* O interstitial in amorphous InGaZnO4 (cooling rate 3 K/ps), at a site where it rests at charge 0 as a peroxide ion, with O bonded to Ga at 2.06 Å, In at 2.37 Å, In at 2.44 Å, and O bonded to Ga at 1.86 Å, In at 2.44 Å: HSE06 (relaxed in HSE06) (remark: a learned potential made the glass; not checked against measurements, and a related check on crystals missed; one site in one model) (1-/2-) thermodynamic transition level below the conduction band edge 1.40 eV, (1-/2-) thermodynamic transition level above the valence band edge 1.24 eV
* O interstitial in amorphous Ga2O3, peroxo species when q = 0, r(O–Ga) = 1.97, 2.01 Å and, for the partner atom, r(O′–Ga) = 1.88, 2.12 Å: hybrid DFT (HSE06) (remark: a learned potential made the glass; not checked against measurements, and a related check on crystals missed; a single hole may be bound too weakly; one site in one model) (0/1-) thermodynamic transition level below the conduction band edge 1.30 eV, (1-/2-) thermodynamic transition level below the conduction band edge 2.35 eV, (0/1-) thermodynamic transition level above the valence band edge 2.38 eV, (1-/2-) thermodynamic transition level above the valence band edge 1.33 eV
* F on O's site in amorphous In-Zn oxide (In:Zn = 2:1), at an O site originally bonded to In at 2.13 Å, In at 2.17 Å, In at 2.18 Å, In at 2.24 Å: DFT (r2SCAN) (remark: a learned potential made the glass; not checked against measurements; one site in one model; in a larger cell the conduction band may take its electrons; includes a lasting rearrangement of the glass) (1+/1-) thermodynamic transition level below the conduction band edge -1.64 eV
* chlorine incorporated in place of oxygen in an amorphous oxide of In, Ga and Zn in the atomic ratio 5:1:6, O site originally coordinated by Ga (1.84 Å) and two In (2.06 and 2.16 Å): HISS (remark: a learned potential made the glass; not checked against measurements; one site in one model; the ion has left its site, so it's more like an interstitial near a neutral vacancy) (1+/1-) thermodynamic transition level below the conduction band edge -0.31 eV
* C substituting for N in free-standing single-layer h-BN: r²SCAN+rVV10 (remark: the conduction band edge is a weakly bound state; such values missed their lab check) (0/1-) thermodynamic transition level below the conduction band edge 2.65 eV
* V_O in a-Ga-Zn-O (Ga:Zn = 1:1), mean of 13 O sites, each with 2 Ga + 1 Zn nearest neighbours: hybrid DFT (HSE06) (remark: a learned potential made the glass; not checked against measurements; the RPA puts such levels lower in energy) (2+/0) thermodynamic transition level below the conduction band edge 0.42 eV, trap depth below E_C of the (+2/0) level, after any downhill migration hop in each charge state 0.23 eV, (+2/0) level depth below E_C, both charge states fixed at one site 0.66 eV
* O interstitial in an amorphous In-Ga mixed oxide (In:Ga = 1:5 by moles of metal), at a site where it rests at charge 0 as a peroxide ion, with O bonded to Ga at 1.94 Å, Ga at 1.95 Å, and O bonded to Ga at 1.94 Å: hybrid DFT (HSE06) (remark: a learned potential made the glass; not checked against measurements, and a related check on crystals missed; the RPA puts such levels lower in energy; one site in one model; includes a lasting rearrangement of the glass) (0/2-) thermodynamic transition level below the conduction band edge 1.26 eV
* V_O in a-In-Ga-O (In:Ga = 3:1), 180-atom model no. 1: HSE06 (relaxed in HSE06) (remark: a learned potential made the glass; not checked against measurements; the RPA puts such levels lower in energy; corrected for the glass's own relaxation) E_C − ε(+2/0) with each charge state at its lowest-energy site -0.39 eV
* fluorine incorporated in place of oxygen in an amorphous oxide of In, Ga and Zn in the atomic ratio 2:3:1, at the oxygen site bound to gallium at 1.85 and 2.02 Å and to indium at 2.09 Å before defect formation: HISS (remark: a learned potential made the glass; not checked against measurements; one site in one model) (1+/1-) thermodynamic transition level below the conduction band edge -1.09 eV
* Cl dopant at the O site of amorphous In-Zn-O with cation ratio In:Zn = 1:3, avg. over sites: HISS (remark: a learned potential made the glass; not checked against measurements; some sites trap no further electrons; some of its traps are shallow in r2SCAN, and may ionise in a larger cell) (1+/1-) thermodynamic transition level below the conduction band edge -1.09 eV
* fluorine incorporated in place of oxygen in an amorphous oxide of In, Ga and Zn in the atomic ratio 2:1:3, where the host O had one 1.87 Å bond to Ga and three bonds to Zn of 1.97, 2.02 and 2.20 Å: hybrid DFT (HSE06) (remark: a learned potential made the glass; not checked against measurements; one site in one model; in a larger cell the conduction band may take its electrons; includes a lasting rearrangement of the glass) (1+/1-) thermodynamic transition level below the conduction band edge -0.76 eV
* defect of charge +2 consisting of holes self-trapped as a peroxide in an amorphous oxide of indium, gallium and zinc in the atomic ratio 10:1:1, on atoms at most a few Å from an O site at the VB maximum, starting bond distances to Zn/In/In = 1.91/2.09/2.11 Å: DD-PBE0 (remark: a learned potential made the glass; not checked against measurements, and a related check on crystals missed; one site in one model) (2+/0) thermodynamic transition level below the conduction band edge 1.42 eV, (2+/0) thermodynamic transition level above the valence band edge 1.27 eV